anatase TiO2(001) hydroxylated to 4.7 terminal OH groups/nm², Ti atom (in C4H11O3Ti; bonded to 3 O, and to 2 O of the surface) of the adsorbed product of the step O-Ti(OEt)3* + H2O → O-Ti(OH)(OEt)2* + EtOH (earlier: Ti(OEt)4 monomer binds at O-H and loses OEt as EtOH), 0.78 nm⁻² coverage by r2SCAN+rVV10 (remark: the real surface's full reconstruction is left out; the product may have lower forms) -> shortest Ti–O bond length 1.78 Å, longest Ti-O bond distance 1.98 Å, minimum adsorbate–substrate bond length d(Ti–O) 1.84 Å, d_max(Ti–O_surf) 2.13 Å, height h above the top non-H atom of the adsorbate-free slab 0.9 Å